Computed values

| Compound | Symmetry | Case | Functional | Result |
|---|---|---|---|---|
| Hf2Ti2PdCu | Cmmm, orthorhombic | -1.2% biaxial strain in the (001) plane | r2SCAN | calculated E_gap 0.00 eV |
| C5H10N2Te2 | C2/c, monoclinic | at 4 GPa | r²SCAN+D3(BJ) | lattice constant a 9.960 Å; b lattice parameter 9.123 Å; unit-cell edge length c 7.480 Å; density 3.454 g/cm^3; mean nearest-neighbor separation 1.239 Å; minimum first-shell coordination distance d_min of Te 2.210 Å |
| In2Ga3P4As | Cm, monoclinic | at 6 GPa | r2SCAN | reciprocal of the direction-averaged inverse hole effective mass 0.232 mₑ |
| Zr6RuRh | I4/mmm, tetragonal | - | MS-PBEl | E_f -0.37 eV atom⁻¹ |
| Na2SrCdSb2 | P-4m2, tetragonal | - | PBEsol | CBM effective mass 0.06 mₑ |
| Ta2Sn | I4/mmm, tetragonal | - | PBEsol | average DOS within approximately ±0.2 eV of the Fermi level 0.450 states/eV per atom; mean magnitude of the group velocity on the Fermi surface 5.039 10⁵ m/s; G_Hill 90.74 GPa; VRH Young's modulus 232.7 GPa; elastic stiffness constant C11 262.4 GPa; elastic stiffness constant C12 149.2 GPa |
| EuMgBi2 | I4/mmm, tetragonal | - | PBEsol | atomic volume 28.8 Å3/atom |
| KTlCdHfS4 | I222, orthorhombic | - | PET-OMat-S+D3(BJ) (machine-learned potential) | lowest Γ-point phonon frequency excluding acoustic modes (imaginary reported as negative) 25.53 cm⁻¹ |